Simulation summary

* HfSn2S4Se2 (P-3m1): optB88-vdW conduction-band effective mass 0.43 m_0
* VMnGa (I4mm): HSE06 hybrid DFT density of states within about 0.2 eV of the Fermi energy 0.557 states/eV per atom, average vF 4.219 10⁵ m/s, Voigt–Reuss–Hill shear modulus 115.2 GPa, polycrystalline Young's modulus (Hill) 290.1 GPa, single-crystal elastic constant C11 354.0 GPa, single-crystal elastic constant C12 144.1 GPa
* AgPbSb (F-43m): DFT (PBEsol) Voigt–Reuss–Hill shear modulus 17.14 GPa, polycrystalline Young's modulus (Hill) 47.19 GPa, single-crystal elastic constant C11 100.9 GPa, single-crystal elastic constant C12 45.21 GPa, single-crystal elastic constant C44 12.25 GPa, Poisson's ratio (Hill) 0.377
* cubic Na3Sb (Fm-3m), +2.25% biaxial strain in the (001) plane, other dimensions held: HSE06 hybrid DFT calculated bandgap 0.9 eV [experimental value: unstrained Na3Sb (α, P63/mmc): band gap = 1.1 eV]